{"formula": "Hf2IrGa", "sg": "P21/m", "xc": "r2SCAN", "formation energy [eV per atom]": -0.82}
{"formula": "Bi2NaRbO4", "sg": "C2", "xc": "r2SCAN", "formation energy [eV per atom]": -1.43}
{"formula": "Ga5Pt", "sg": "P21/m", "xc": "r2SCAN", "formation energy [eV per atom]": -0.32}
{"formula": "Y4TeSe3", "sg": "Pm-3m", "xc": "r²SCAN+rVV10", "formation energy [eV per atom]": -1.87}